We ran TM on the point defect Va_Pt⁰ (site 3 of 3) in tetragonal Y2Pt4InGa3 (space group P-4m2) (calculated in a cell of 30 atoms) and found that its mean density of states in a window of roughly ±0.4 eV centred on EF is 0.498 states/eV per atom. When the trigonal LaAl2C2 (10-11) surface (space group P-3m1) (film 11.0 angstroms in thickness) is calculated with r2SCAN, the mean density of states in a window of roughly ±0.2 eV centred on EF is 0.258 states/eV per atom. When orthorhombic K4Cu2AsSb (space group Amm2) is calculated with PBEsol, the a is 6.075 Å, the b lattice parameter is 10.24 Å, the lattice parameter c is 7.583 Å, the calculated density is 3.379 g/cm^3, the mean NN distance is 2.869 Å and the avg. distance from Cu to its 3 NNs is 2.487 Å. When a thin film exposing the (010) face of Sc3Ta2NbC6 (~14 Å slab cut parallel to {11-20} of the hexagonal parent structure, with Y occupying the outermost Sc sites) is calculated with HISS, the workfunction is 3.40 eV. When hexagonal Zr3NiCu2Al3 (space group P-62m) is calculated with TASK, the calculated band-gap energy is 0.00 eV. We ran HSE06 on orthorhombic La5Rh2Ge (space group Fmmm) and found that its mean density of states in a window of roughly ±0.4 eV centred on EF is 0.736 states/eV per atom. We ran HSE06 on the (10-11) facet of geikielite (MgTiO3) (film 12.5 angstroms in thickness) and found that its surface energy is 1.39 J/m^2. When a two-dimensional crystal of triclinic PtTeSe4 (space group P-1) (1 monolayer) is calculated with rVV10, the calculated band-gap energy is 0.63 eV. When orthorhombic AuBiTe3 (space group Cmc2_1) is calculated with PBEsol (remark: doubtful: the gap is so narrow that the bands may be inverted), the me* is 0.22 m0. When the orthorhombic YWN3 (010) surface (space group Ama2) (film 14.5 angstroms in thickness) is calculated with HSE06, the IP is 5.44 eV. We ran r2SCAN on the tetragonal CaPdBN (100) surface (space group P4/nmm) (film 13.1 angstroms in thickness) and found that its surface energy is 1.34 J/m^2. We ran LDA on the point defect Va_Zr⁰ (site 2 of 3) in rhombohedral Zr5C3N2 (space group R-3m) (40 atoms per supercell, pure elements as reference) (remark: doubtful: it includes the strain energy of another functional's geometry) and found that its E_form is 6.91 eV. When rhombohedral Sn3P4 (space group R-3m) is calculated with HSE06, the mean density of states in a window of roughly ±0.2 eV centred on EF is 0.145 states/eV per atom. When InGa3Te2Se2 (space group Cm) is calculated with GW (G₀W₀@r2SCAN), the calculated band-gap energy is 1.13 eV. We ran PBEsol on the point defect Cd_In (site 2 of 3) in hexagonal Ni6AuIn4Bi (space group P-6m2) (site fraction 1/12) and found that its mean density of states in a window of roughly ±0.4 eV centred on EF is 0.588 states/eV per atom. When the orthorhombic Ti5WGe2Si2 (010) surface (space group Cmmm) (film 6.5 angstroms in thickness) is calculated with HSE06 (remark: doubtful: it includes the strain energy of another functional's geometry), the surface energy is 1.43 J/m^2. We ran r2SCAN on the tetragonal ZrTi2Ru3 (110) surface (space group P4/mmm) (film 6.6 angstroms in thickness) and found that its surface energy is 2.55 J/m^2. When the hexagonal BaPtBi (11-20) surface (space group P6_3/mmc) (film 7.0 angstroms in thickness) is calculated with PBEsol, the workfunction is 3.52 eV. We ran r2SCAN0 on a neutral S vacancy (6-fold site) in Bi2Sb2S3Te3 (space group C2/m) (30-atom cell) (remark: doubtful) and found that its calculated widest gap in the density of states around EF is 0.829 eV and its calculated highest occupied to lowest unoccupied eigenvalue gap is 0.829 eV. When HfNb2C2 (space group C2/m) is calculated with r2SCAN, the a is 5.429 Å, the b lattice parameter is 9.860 Å and the lattice parameter c is 3.227 Å. We ran r2SCAN+D3(BJ)-ATM on the rhombohedral ScO (11-20) surface (space group R-3m) (film 9.8 angstroms in thickness) and found that its workfunction is 2.71 eV. When the point defect Zn_Al in tetragonal TaW6Al (space group P4/mmm) (site fraction 1/4) is calculated with r2SCAN+D3(BJ)-ATM, the mean density of states in a window of roughly ±0.4 eV centred on EF is 0.648 states/eV per atom. We ran r2SCAN+rVV10 on the point defect S_Se in tetragonal ordered BeSe0.5Te0.5 (space group I-42d) (site fraction 1/16) (remark: doubtful: it includes the strain energy of another functional's geometry) and found that its substitution energy E_sub is -0.50 eV. We ran HSEsol on the trigonal CoPdNi4 (11-20) surface (space group P3m1) (film 6.3 angstroms in thickness) (remark: doubtful: the run may have ended in a false, metastable or unconverged electronic or spin state) and found that its mean density of states in a window of roughly ±0.2 eV centred on EF is 0.195 states/eV per atom, its spin polarization ratio near the Fermi energy is -10.65 % and its max. atomic spin moment ms is 2.251 μB.